DFT results

ωB97M-V/SMD//B3LYP-D4 run on H3O⁺-driven hydrolytic Si–C bond breaking in aqueous solution for SiF3–CH2OH, a cluster model of an unexposed or plasma-treated low-k film, 3 additional explicit water molecules, 1 M etchant, associative mechanism (remark: this method missed its lab check; probably too high, as the hydronium must stay beside the bond) finished: Gibbs free energy of the reactant complex relative to the separated reactants at 25 °C = 33.3 kJ mol⁻¹, relative Gibbs free energy of TS1 (Si-O bond forming and 2 H transfers, 25 °C, separated reactants set to zero) = 65.6 kJ mol⁻¹, relative Gibbs energy of the intermediate adduct (25 °C, separated reactants taken as zero) = 43.9 kJ mol⁻¹, relative free energy of the second TS (reference: separated reactants), Si–O bond forming and Si–C bond breaking with transfer of H, 25 °C = 168.8 kJ mol⁻¹, ΔG(separated reactants → product complex) at 25 °C = -67.4 kJ mol⁻¹
r2SCAN-D4/SMD//B3LYP-D4 run on water attack on cluster-modeled SiGe (Ge(SiH3)(OH)2-SiH3) with Ge-Si bond rupture in aqueous solution, microsolvated by 6 additional waters, in pure water, direct adduct-free channel (remark: this method missed its lab check) finished: Gibbs free energy of the reactant complex relative to the separated reactants at 25 °C = 4.3 kJ mol⁻¹, Gibbs free energy ΔG of transition state 1 (where Ge–O forms, Ge–Si breaks and H is transferred) relative to the reactants at infinite separation at 25 °C = 138.7 kJ mol⁻¹, ΔG(INT) relative to isolated reactants (bond cleaved, new group on central atom, T = 25 °C) = 124.8 kJ mol⁻¹, ΔG(separated reactants → product complex) at 25 °C = -14.1 kJ mol⁻¹